Computed values

amorphous InZnO_x (In/Zn = 5/1), H atom (of a hydroxyl; nearest O at 0.978 and 1.84 Å; its O has In at 2.09 Å (which has 5 O), In at 2.16 Å (6 O)) at an O vacancy holding two H (charge +2; as one H on metal and a hydroxyl; the missing O was bonded to 2 In and 1 Zn; nearest metals Zn at 1.8 Å, In at 2.2 Å, In at 2.5 Å, In at 3.4 Å and In at 3.4 Å) by LAK on r2SCAN geometries (remark: such values missed their lab check, which had only other elements; a learned potential made the glass) => nuclear quadrupole coupling constant C_Q of ²H 0.252 MHz, ηQ 0.07
an extra Ni atom in amorphous GeSe, mean over cells' lowest sites by HSE06 on r2SCAN geometries (remark: not checked against measurements; a learned potential made the glass) => ε(0/-) − Ev 0.95 eV
parallel bilayer of GaSe-type AlS on GaS sliding from AbbA BccB to AbbA CaaC stacking, stacking written from the bottom layer up, anion sites capitalized, lattice mismatch fully accommodated by strain by optB86b-vdW (remark: not checked against measurements; this method probably binds layers somewhat too strongly) => interlayer binding energy (in AbbA CaaC stacking) 19.40 meV/Å², sliding barrier (out of AbbA CaaC stacking) 13.11 meV per unit cell, sliding barrier per area (out of AbbA CaaC stacking) 1.184 meV/Å², sliding barrier (out of AbbA BccB stacking) 12.67 meV per unit cell
an extra Ti atom in amorphous Si3N4, charge +2, Fermi level at mid-gap, mean over cells' lowest sites by PBEsol on r2SCAN geometries (remark: not checked against measurements; a learned potential made the glass; the guest binds to a flaw of the glass in some cells; charge or spin leaves the guest in some cells; this method may prefer other sites) => insertion energy relative to bulk Ti 0.20 eV, dissolution energy with respect to a free Ti atom -5.62 eV
the aqueous cleavage of the In-N bond of In(OH)F(H2O)-NHIn(OH)2(H2O) (a cluster model of InN) by HF with H3O⁺, 3 further explicit waters, etchant at 1 mol/L, its parts already together, a path on which the metal first binds the new group by LC-ωPBE-D3(BJ)/SMD//B3LYP-D4 (remark: this method missed its lab check; includes the metal's uptake of water; the metal may hold too few waters; forms with a further bridge, which can be much lower, were left out) => ΔG of the reactant complex vs. separated reactants (25 °C) -107.1 kJ/mol, Gibbs energy of the second transition state relative to the separated reactants (In-O forms, In-N breaks and H transfer, 25 °C) -33.9 kJ/mol, ΔG of the product complex vs. separated reactants (25 °C) -142.4 kJ/mol
abstraction reaction Ga(C2H5)3 + NH2 → Ga(CH3CH)(C2H5)2 + NH3 in the gas phase by ωB97M-V//ωB97X-D3(BJ) => κ_Eckart (highest TS, 100 °C) 1, κ_Eckart (highest TS, 200 °C) 1, κ_Eckart (highest TS, 300 °C) 1, κ_Eckart (highest TS, 400 °C) 1
CH3OH(ads) → CH3O(ads) + H(ads) on Ru(0001) at a CH2CHCHCH2 precoverage of 2.0 nm⁻², simulation cell of 1.02 nm² in the surface plane by r2SCAN+rVV10//rev-vdW-DF2 (remark: the same calculation in rev-vdW-DF2 missed its lab check on clean surfaces' barriers) => ETS − EIS, with the adsorbed reactant as initial state 0.54 eV, reverse activation barrier from the separately adsorbed products 1.19 eV
surface obtained from hydroxylated MgO(111) (13.1 bridging OH per nm²) by 13.1 OH-to-F substitutions per nm², lateral cell area of 0.92 nm² by r2SCAN+rVV10 => mean net atomic charge (Bader) of added F with 3 Mg neighbors -0.90 e, mean F-Mg bond distance for added F coordinated to 3 Mg 1.964 Å